First-principles data

r2SCAN-D4//ωB97X-D3(BJ) run on gas-phase electron-impact dissociative ionization HfBr + e⁻ → Br⁺ + Hf + 2e⁻ (remark: not checked against measurements; includes a large, rough spin-orbit shift; an atom's spin-orbit lowering may be too small) finished: thermochemical threshold energy at 0 K = 16.23 eV
r2SCAN+rVV10 run on a-TiO2 with an OH site density of 4.1 sites/nm², MoCl5 adsorbed on a full inhibitor layer of (dimethylamino)trimethylsilane (bound by SiMe3(NMe2) + H* → SiC3H9* + C2H7N; 3.4 per nm²), 1.46 nm² supercell (remark: not checked against measurements; one patch of a glass that a learned potential made) finished: molecular adsorption energy (negative if bound) = -0.52 eV
transition-state theory on r2SCAN+rVV10 (no better than guessing on published processes) run on bare Ru(0001) as against amorphous SiO2 with 4.1 × 10¹⁴ OH/cm², initial uptake of bis(ethylcyclopentadienyl)ruthenium after the inhibitor 2,2,6,6-tetramethyl-3,5-heptanedione (enol) (100 Pa; a layer with a one-molecule gap in each cell wherever it stays), precursor partial pressure 10 Pa (remark: this method missed its lab check on sticking probabilities; first steps on ideal surfaces, not a film's selectivity; one patch of a glass that a learned potential made; the limits are for a further step that takes 1 s or no time; the slab has a lower form; this approach missed its lab check on selectivity; uptake on Ru(0001) is rough; uptake on SiO2 may be too low) finished: lower limit of log10 of the uptake rate on Ru(0001) over that on SiO2 (250 °C) = 11.1, lower limit of log10 of the uptake rate on Ru(0001) over that on SiO2 (350 °C) = 9.9, upper limit of log10 of the uptake rate on Ru(0001) over that on SiO2 (250 °C) = 15.6, upper limit of log10 of the uptake rate on Ru(0001) over that on SiO2 (350 °C) = 15.8
optB88-vdW//rev-vdW-DF2 run on elementary step CH2CHC(O)CHCHCHCH* + * → CH2CHC(O)CHCHCHC* + H* on Ni(111) (remark: the same calculation in rev-vdW-DF2 missed its lab check; close to its periodic image, so may depend on the cell's size) finished: activation barrier from the adsorbed reactant = 0.63 eV
rev-vdW-DF2 run on CCHCHCC/Ru(0001) finished: net Bader charge on the adsorbate = -1.15 e, work function change on adsorption (one adsorbate per 1.02 nm²) = -0.47 eV, highest harmonic wavenumber of the adsorbate = 3044 cm-1
r2SCAN+rVV10//rev-vdW-DF2 run on CCCHCHCC/Mo(110) (remark: the same calculation in rev-vdW-DF2 missed its lab check) finished: formation energy (against CH4(g) and H2(g)) = 5.62 eV
rev-vdW-DF2 run on cyclic CH(O)CHCH2CHCHCH adsorbed on the Rh(211) surface finished: shortest bond from adsorbate O to surface Rh = 1.98 Å, shortest bond from adsorbate C to surface Rh = 2.09 Å, O-C bond length within the adsorbate = 1.41 Å, longest C-C bond length within the adsorbate = 1.53 Å
ωB97M-V/C-PCM//B3LYP-D4 run on aqueous cleavage of the Si-H bond of Si(SiH3)3-H (a cluster model of silicon) by water (helped by ethylenediamine), 3 additional explicit water molecules, 1 M etchant, associative mechanism (remark: this method missed its lab check) finished: Gibbs energy of the reactant complex relative to the separated reactants (25 °C) = 29.1 kJ/mol, Gibbs energy of the first transition state relative to the separated reactants (Si-O forms, 25 °C) = 70.7 kJ/mol, Gibbs energy of the intermediate relative to the separated reactants (adduct, 25 °C) = 58.4 kJ/mol, Gibbs energy of the second transition state relative to the separated reactants (Si-H breaks and H transfer, 25 °C) = 91.3 kJ/mol, Gibbs energy of the product complex relative to the separated reactants (25 °C) = -19.6 kJ/mol
r2SCAN run on gold (Au) (space group #225), free-standing 1.33 nm diameter [110] nanowire, 23 atoms per unit cell, T = 300 K, transport along the wire axis (remark: not checked against measurements) finished: ballistic conductance = 16.9 G₀, ballistic conductance per cross-sectional area = 0.944 ×10¹⁵ S/m², ratio to the bulk's ballistic conductance per area = 1.05, ratio to the bulk's conductivity (at the same constant relaxation time) = 1.02
rev-vdW-DF2 run on one Mg atom filling a single Co vacancy 0.1 Å beneath the Co/Si-terminated (100) facet of CoSi, off-site relaxation of Mg (remark: this method missed its lab check on pure metals; the clean slab may be magnetic) finished: substitution energy (Mg taken from solid Mg, Co returned to ferromagnetic solid Co) = 0.17 eV
r2SCAN on r2SCAN+rVV10 geometries run on 180° domain wall on the (11-20) plane in wurtzite Ga0.683Sc0.317N, armchair inversion domain boundary, single random configuration of 240 sites (remark: not checked against measurements) finished: wall energy = 261 mJ/m², mean barrier for the wall to move one step, held flat = 180 mJ/m²
r2SCAN run on lithium niobate (LiNbO3) (space group #161), LiNbO3 prototype, [2-1-10] tensile loading, all other stresses zero finished: lowest phonon frequency (over a small supercell's wavevectors without the translations, negative if imaginary, at 7.5% tensile strain) = 3.10 THz
r2SCAN-D4//ωB97X-D3(BJ) run on gas-phase dissociative electron attachment e⁻ + SiMe2(OSiMe3)2 → CH3Si(O)(CH3)OSi(CH3)3⁻ + SiMe3, parent molecule: octamethyltrisiloxane (remark: not checked against measurements) finished: thermochemical threshold energy at 0 K = 2.45 eV
HSE06 run on V_O defect in the interface region of a-Al2O3 on a-SiO2, within a-SiO2, 4.7 Å beyond interface 1, first shell of 2 Si (remark: one site in one model; a metastable level; a lower state of another sort isn't counted; this method missed its lab check) finished: transition level above valence band of amorphous Al2O3 (+2/+1) = 3.60 eV, transition level below conduction band of amorphous Al2O3 (+2/+1) = 1.84 eV, transition level above valence band of amorphous SiO2 (+2/+1) = 4.11 eV, transition level below conduction band of amorphous SiO2 (+2/+1) = 3.36 eV, transition level above valence band of amorphous Al2O3 (+1/0) = 0.75 eV, transition level below conduction band of amorphous Al2O3 (+1/0) = 4.69 eV
RPBE run on iron (100) surface finished: d-band centre of top-layer Fe relative to the Fermi level = -1.15 eV
HSE06 on r2SCAN geometries run on amorphous InGaZnO4, O atom (bonded to 2 Ga and 1 Zn; to 2 Ga and 2 Zn without the defect; 3.64 Å from the defect) at interstitial H (charge +1; as a hydroxyl; nearest metals Ga at 2.4 Å, Zn at 2.4 Å, Zn at 2.5 Å, Zn at 2.8 Å and Ga at 2.9 Å) (remark: such values missed their lab check; a learned potential made the glass) finished: quadrupole coupling C_Q of ¹⁷O = 5.13 MHz
harmonic transition-state theory on optB88-vdW//rev-vdW-DF2 run on formation of Al(CH3CH(CH2)CH3)* and F* from Al(CH3CH(CH2)CH3)F* on the NiAl(110) surface terminated by aluminum and nickel (remark: the same calculation in rev-vdW-DF2 missed its lab check on barriers) finished: log10 of the forward rate constant in s⁻¹ (200 °C) = 5.5, log10 of the forward rate constant in s⁻¹ (300 °C) = 7.0, log10 of the forward rate constant in s⁻¹ (400 °C) = 8.0, log10 of the backward rate constant in s⁻¹ (300 °C, per site at unit coverages) = 13.1
HSE06 run on germanium (Ge), Li at an interstitial site (Li_{i}), defect charge of +1 finished: on-site force constant of Li (in any direction) = 2.9 eV/Å²
ωB97M-V//ωB97X-D3(BJ) run on unimolecular decomposition of gaseous Cr(PF3)⁻ to PF3 and the atomic anion Cr⁻ (remark: not checked against measurements) finished: dissociation energy at 0 K = 0.23 eV
DD-PBE0 on HSE06 geometries run on β-Si3N4 (space group P63/m), Si on N's site, charge +2, spin 1/2, on the N site with 3 Si at a mean 1.73 Å, about C1 symmetry, nucleus: Si with 3 N at 1.70 to 1.72 Å and 1 Si at 2.22 Å, 2.22 Å from the atom with the most spin (remark: the isotropic part lacks core polarization) finished: isotropic ²⁹Si hyperfine coupling a = -19.9 MHz, axial ²⁹Si hyperfine coupling b (A∥ = a + 2b) = -5.19 MHz
HSE06 on r2SCAN geometries run on amorphous In-Ga-Zn oxide (In:Ga:Zn = 4:2:3), O atom (bonded to 2 In and 2 Zn; 3.97 Å from the defect) at interstitial H (charge -1; as H on metal; nearest metals Zn at 1.7 Å, In at 2.0 Å, Ga at 2.5 Å, Zn at 3.0 Å and In at 3.1 Å) (remark: such values missed their lab check; a learned potential made the glass; usually not the lowest form at this charge; includes a lasting rearrangement of the glass) finished: quadrupole coupling C_Q of ¹⁷O = 2.51 MHz
transition-state theory on optB88-vdW//r2SCAN+rVV10 run on bare Pt(111), tetrakis(dimethylamido)hafnium adsorbed on a full inhibitor layer of trimethoxy(propyl)silane (bound by Si(nPr)(OMe)3 → SiC6H15O3* + ½ H2; 1.8 per nm²), 1.67 nm² cell, gas at 10 Pa (remark: not checked against measurements; with estimated vibrations) finished: log10 of the equilibrium fractional coverage by the intact molecule, ignoring reactions (250 °C) = -8.6
HSE06 run on free-standing 2H-WSe2 monolayer with Fe at the Se site (remark: a hybrid suits the metal reservoir poorly; a lower bound, as the guest's own compounds aren't counted; not checked against measurements) finished: formation energy when neutral (W-rich, with Fe from bcc Fe) = 2.53 eV, formation energy when neutral (Se-rich, with Fe from bcc Fe) = 3.51 eV
B2GP-PLYP-D3(BJ)//ωB97X-D3(BJ) run on process FeOF2(g) + e⁻ → FeF2(g) + O⁺(g) + 2e⁻ (remark: not checked against measurements; the double hybrid and the other functionals disagree; spin-contaminated; an electronic state is unsure) finished: thermochemical threshold energy at 0 K = 14.52 eV
rev-vdW-DF2 run on single Pd atom on freestanding monolayer 1H-TaS2 with an O_S substitutional defect in the upper face, adsorption minimum, atom coming from beneath the sheet finished: Bader charge of Pd = 0.24 e, Hirshfeld moment of Pd = 0.00 μB, net spin moment = 0 μB, shortest Pd-S distance = 2.37 Å, shortest Pd-Ta distance = 2.84 Å
LAK + Landauer transport run on Cl substituting for Si at the Σ5 (310)[001] symmetric tilt grain boundary in fluorite CoSi2, 1.12 at/nm² of solute (remark: the same calculation in r2SCAN missed its lab check on pure metals' clean boundaries; a lower structure may exist; may not be converged) finished: specific resistance added to the clean boundary's = 0.45 fΩ m², specific resistance = 2.93 fΩ m², mean electron reflection probability = 69.7 %, Landauer conductance per area = 0.2383 ×10¹⁵ S/m²
transition-state theory on HSE06-D3(BJ)//r2SCAN+rVV10 run on a-Al2O3 with an OH site density of 7.2 sites/nm², reaction O-H* + MoF6 → O-MoF5* + HF at a full inhibitor layer of acetic acid (bound by AcOH + OH* → C2H3O2* + H2O; 5.4 per nm²), in-plane cell area 1.11 nm², pressure of the gas 10 Pa (remark: not checked against measurements; from a constrained structure, not a true saddle; one patch of a glass that a learned potential made; the constraint may raise the top; the reference layer relaxed to a lower form; the slab has a lower form; the true top may be higher; with estimated vibrations) finished: log10 of the net rate per site in s⁻¹, ignoring competing reactions (250 °C) = -28.3, log10 of the net rate per site in s⁻¹, ignoring competing reactions (400 °C) = -22.3, log10 of the net rate per site in s⁻¹, ignoring competing reactions (550 °C) = -18.4
optB86b-vdW on r2SCAN geometries run on Ta4N3 (space group #139), vacancy-mediated Ni diffusion, on the Ta site next to a vacancy of Ta, ordered alloy, rich-limit μ from the elements or from spontaneous vacancy formation, ignoring other compounds (remark: the same calculation in r2SCAN missed its lab check; diffusion in real samples may be far faster) finished: activation energy of diffusion with equilibrium vacancies (Ta-rich) = 4.51 eV, activation energy of diffusion with equilibrium vacancies (N-rich) = 3.72 eV
r2SCAN-D4//ωB97X-D3(BJ) run on gas-phase dissociative electron attachment e⁻ + GeCl3(OEt) → GeCl2(OEt) + Cl⁻ (remark: not checked against measurements) finished: thermochemical threshold energy at 0 K = 0.21 eV
rev-vdW-DF2 run on adlayer of MoCp on Si-terminated Mo3Si(110), surface cell area 1.35 nm² (remark: not checked against measurements; at best metastable in rev-vdW-DF2; a forced packing, past saturation) finished: mean formation energy per adsorbate (5.9 per nm², against Mo(s), CH4(g) and H2(g)) = 6.85 eV
transition-state theory on rev-vdW-DF2//r2SCAN+rVV10 run on a-HfO2 with an OH site density of 6.7 sites/nm², reaction O-H* + HfCl4 → O-HfCl3* + HCl at a full inhibitor layer of iodoethane (bound by EtI → C2H5* + I*; 1.7 per nm²), less one molecule per cell,, in-plane cell area 1.19 nm², pressure of the gas 10 Pa (remark: not checked against measurements; one patch of a glass that a learned potential made; with estimated vibrations) finished: Arrhenius activation energy of the reaction from the adsorbed state (250 °C) = 1.38 eV, log10 of the rate constant of the reaction from the adsorbed state in s⁻¹ (250 °C) = -0.2, log10 of the reverse rate constant in s⁻¹ (250 °C) = 5.7, Arrhenius activation energy of desorption of the gaseous product (250 °C) = 0.46 eV, log10 of the rate constant of desorption of the gaseous product in s⁻¹ (250 °C) = 9.8, log10 of the reaction probability per collision (250 °C) = 0.0
r2SCAN-D4/SMD//B3LYP-D4 run on Ge-H oxidation of GeH(GeH3)(OH)-H (Ge cluster model) by H2O2(aq), concerted oxidation with 3 additional explicit waters, etchant concentration 1 mol L⁻¹ (remark: this method missed its lab check; the change with temperature is unreliable; B3LYP-D4 and ωB97M-V disagree, so the saddle may be misplaced; ωB97M-V's barriers for Ge and SiGe are far above those from measured etch rates) finished: log10 of the Eyring rate per bond in s⁻¹ (80 °C, 1 mol/L of etchant) = -0.7